Within r2SCAN, ErRh3Si2 (Imma) is found to have an E_f of -1.1 eV/atom. monoclinic Fe8Al2Si (C2/m, No. 12) was studied in r2SCAN, where its E_f equals -0.2 eV/atom. Within r²SCAN+rVV10, monoclinic Cs6AgCl5 (C2/m, No. 12) is found to have an E_f of -1.9 eV/atom. Within r2SCAN, LaNi3Zn2 (P6/mmm) is found to have an E_f of -0.4 eV/atom. RbLuSe2 (P63/mmc) was studied in r²SCAN+rVV10, where its E_f equals -2.0 eV/atom. HfCrCo (Amm2) was studied in r2SCAN, where its E_f equals -0.1 eV/atom. monoclinic Tl2TeI6 (P2_1/c, No. 14) was studied in r²SCAN+rVV10, where its E_f equals -0.4 eV/atom. Within r2SCAN, tetragonal CaAu4Ga4 (P4_2/nmc, No. 137) is found to have an E_f of -0.4 eV/atom. Within r2SCAN, orthorhombic MnFe3Al2 (Cmmm, No. 65) is found to have an E_f of -0.2 eV/atom. tetragonal Y3Ru2Ag (P4/mmm, No. 123) was studied in r2SCAN, where its E_f equals -0.4 eV/atom. Ca3La (R-3m) was studied in r2SCAN, where its E_f equals 0.0 eV/atom. Within r²SCAN+rVV10, triclinic C15H14N2OSe (P-1, No. 2) is found to have an E_f of 0.0 eV/atom. Within r2SCAN, monoclinic KPuVO5 (C2/c, No. 15) is found to have an E_f of -2.9 eV/atom. Within r2SCAN, monoclinic Fe3RhAs8 (P2/m, No. 10) is found to have an E_f of -0.2 eV/atom. Within r2SCAN, orthorhombic YBe2B4O8(BO3) (Pna2_1, No. 33) is found to have an E_f of -2.9 eV/atom. Within r²SCAN+rVV10, monoclinic PdSnI4 (C2/c, No. 15) is found to have an E_f of -0.4 eV/atom.